RPBE//r²SCAN+rVV10 predicts that the reaction Zr* + 4 F* + H2(g) → Zr vacancy + ZrHF3(g) + HF(g) at a top Zr atom (originally bonded to 6 F) on β-ZrF4 (-111) facet (A = 1.80 nm² per surface cell) (remark: r2SCAN+rVV10 missed its lab check on which materials etch) has a ΔE_rxn per atom removed (overall reaction) of 2.63 eV.